Mo-for-Si substitution at the Σ5 (310)[001] STGB of fluorite NiSi₂, solute concentration at the boundary of 1 atom/0.92 nm² / PBEsol (remark: not checked against measurements; the solute relaxes over 1 Å off that site) / segregation energy from its most stable form, off the lattice sites beside an empty Si site, in bulk NiSi2 (negative if bound) (most stable site) -0.61 eV